First-principles data

gaseous Sn3(Me)6S3, from the crystal with space group P43212, 4 formula units per primitive cell
functional: rev-vdW-DF2
dipole moment: 1.50 D
average Sn-S bond distance: 2.438 Å
average Sn-C bond distance: 2.159 Å

gaseous Ta(NH2)5, name: pentaamidotantalum
functional: ωB97M-V without VV10//ωB97X-D3(BJ)
dipole moment: 0.17 D

gaseous Hf(CH3)CpCl2
functional: ωB97X-D3(BJ)
dipole moment: 3.59 D

gaseous Mo(Me-amd)2, name: bis(N,N'-dimethylacetamidinato)molybdenum
functional: ωB97M-V without VV10//ωB97X-D3(BJ)
dipole moment: 0.00 D

gaseous Ga(NEt2)3
functional: PBE0-D3(BJ)
dipole moment: 0.36 D
E(HOMO): -5.63 eV
theoretical HOMO/LUMO gap, ΔEH-L: 5.41 eV
ZPE: 1093.7 kJ mol⁻¹
standard absolute molar entropy, 298 K: 658 J/(mol K)
harmonic ν̃ of the most intense IR band: 2950 1/cm

gaseous ZnEt(NH2), name: amido(ethyl)zinc
functional: ωB97M-V without VV10//ωB97X-D3(BJ)
dipole moment: 0.71 D

gaseous [AlF3]2, name: aluminium trifluoride dimer
functional: ωB97M-V without VV10//ωB97X-D3(BJ)
dipole moment: 0.01 D

gaseous Ru(EtCp)2
functional: ωB97X-D3(BJ)
dipole moment: 0.20 D

isolated system of one neutral sulfur atom and one neutral germanium atom, lowest state found, positive when the dipole vector (− to +) points toward Ge
functional: scalar-relativistic r2SCAN
net electric dipole at a pair distance of 1.8 Å: 1.04 D

gaseous [SnBr2]2
functional: PBE0-D3(BJ)
dipole moment: 2.11 D
E(HOMO): -7.43 eV
theoretical HOMO/LUMO gap, ΔEH-L: 5.02 eV
ZPE: 8.7 kJ mol⁻¹
standard absolute molar entropy, 298 K: 478 J/(mol K)
harmonic ν̃ of the most intense IR band: 159 1/cm

gaseous IrH2(EtCp)
functional: ωB97X-D3(BJ)
dipole moment: 3.31 D

gaseous SbF, name: antimony monofluoride
functional: ωB97M-V without VV10//ωB97X-D3(BJ)
dipole moment: 2.39 D